Calculated properties

Within MACE-MPA-0 (machine-learned potential), rhombohedral HfNbO4 (hafnium niobium oxide) (#166) is found to have a minimum optical phonon frequency ω_min at the Γ point (imaginary modes negative) of 93.97 cm⁻¹.
Sn2Al (I4/mmm) was studied in PET-OMat-S (machine-learned potential), where its minimum optical phonon frequency ω_min at the Γ point (imaginary modes negative) equals 43.80 cm⁻¹.